First-principles data

DFT-HSE06 gives a (10-10) slab of trigonal aluminum gallium nitride Al5GaN6 (No. 157) (thickness t = 9.4 Å) a calculated band-gap energy of 4.10 eV.
DFT-r2SCAN predicts that N substituting for O (site 1 of 5) in Mg2B2O5 (P-1) (10% N) has a total spin moment per cell of 1 μ_B and a maximum local spin moment of 0.603 μ_B.
SevenNet-l3i5 (machine-learned potential) gives V(S)^{0} (next to 3 Hf) in trigonal hafnium niobium sulfide HfNbS4 (No. 164) (24-atom cell, chemical potentials of the pure elements) (remark: doubtful: it includes the strain energy of another functional's geometry) a formation enthalpy of 3.29 eV.
PET-OMAD-S (machine-learned potential) predicts that V(Mo)^{0} in orthorhombic tungsten molybdenum silicide W2MoSi6 (No. 21) (36-atom cell, chemical potentials of the pure elements) has a formation enthalpy of 3.03 eV.
DFT (LDA) predicts that trigonal BAs (No. 156) (remark: doubtful) has a directionally averaged hole effective mass (harmonic mean) of 0.282 mₑ.
DFT-PBEsol predicts that Pd2BiSb (P-6m2) has a density of states within about 0.2 eV of the Fermi energy of 0.490 states/eV per atom and a mean Fermi velocity ⟨vF⟩ of 7.812 10⁵ m/s.
DFT-PBEsol predicts that Ti(Hf) in trigonal HfZrCN (No. 156) (1/9 substitution) has a density of states within about 0.4 eV of the Fermi energy of 0.324 states/eV per atom.
HSE06@PBE predicts that a (10-10) film of zinc telluride ZnTe (thickness ~11 Å, Se replacing the outermost Te atoms) has a calculated band-gap energy of 2.20 eV.
rVV10 predicts that hexagonal AlB3N4 (No. 187) has a ΔEf of -0.67 eV per atom.
DFT-r2SCAN predicts that a sheet of ordered GaSe0.5S0.5 has a calculated band-gap energy of 2.59 eV.
DFT-PBE predicts that a (100) slab of orthorhombic BAl2P2As (No. 44) (thickness t = 7.3 Å) has an EA of 4.51 eV.
DFT-PBE gives a (010) slab of orthorhombic indium gallium phosphide InGa2P3 (No. 44) (thickness t = 5.9 Å) an EA of 5.12 eV.
PET-MAD-S 1.6 (machine-learned potential) gives a (111) slab of cubic Pd-Cd compound PdCd3 (No. 221) (thickness t = 7.2 Å) a surface formation energy of 0.74 J m-2.
r2SCAN+rVV10 gives V(Ag)^{0} in monoclinic Ag-Cu-Sn compound AgCu2Sn (No. 11) (32-atom cell, chemical potentials of the pure elements) (remark: doubtful: it includes the strain energy of another functional's geometry) a formation enthalpy of 0.48 eV.
In the lab, MgTiO3 (R-3) shows a band gap of 3.7 eV (298 K). DFT-PBEsol gives geikielite (MgTiO3) a calculated band-gap energy of 3.66 eV.
DFT-PBEsol predicts that Sn(Ge)^{0} in rhombohedral ordered Sn0.5Ge0.25Si0.25 (No. 160) (28 atoms per supercell) has a mean outward NN displacement Δr around the defect of 0.130 Å and a maximum atomic displacement in the host lattice of 0.131 Å.
MACE-MPA-0 (machine-learned potential) gives V(Zn)^{0} (site 1 of 3) in monoclinic ordered Mg0.25Zn0.75O (No. 6) (32-atom cell, chemical potentials of the pure elements) a formation enthalpy of 4.29 eV.
r2SCAN+D3(BJ) gives V(P)^{0} in rhombohedral Ga3AlPAs3 (No. 160) (32 atoms per supercell) a calculated energy separation between the highest filled and lowest empty states of 0.000 eV.
DFT-PBEsol predicts that Ni6GeSi (P4/mmm) (remark: doubtful) has a density of states within about 0.4 eV of the Fermi energy of 0.527 states/eV per atom.
As measured, the (10-10) surface of Ru (P63/mmc) has a work function of 4.6 eV (single crystal, (10-10) face, recommended from several methods). DFT-PBE gives the (10-10) surface of hcp Ru (P63/mmc) (14.1 Å film) an electron work function of 4.79 eV.
DFT-PBEsol gives a (11-20) slab of rhombohedral ordered MgTe0.25Se0.75 (No. 160) (thickness t = 4.3 Å) a calculated minimum direct band gap of 3.196 eV.
DFT-PBE gives RhCo2 (P-3m1) a minimum optical phonon frequency ω_min at the Γ point (imaginary modes negative) of 103.7 cm^-1.
DFT-PBE gives Zn5SSe4 (R3m) a lattice parameter along the a axis of 4.016 Å, a unit cell dimension c of 49.19 Å, a mass per unit volume of 4.894 g cm⁻³, a nearest-neighbor distance averaged over all atoms of 2.443 Å and a shortest interatomic contact of 2.360 Å.
In experiments on WO3 (P21/c), the work function is 6.8 eV (photoemission spectroscopy). DFT-PBEsol predicts that a (11-20) slab of hexagonal WO3 (No. 191) (thickness t = 12.3 Å) has an electron work function of 6.53 eV.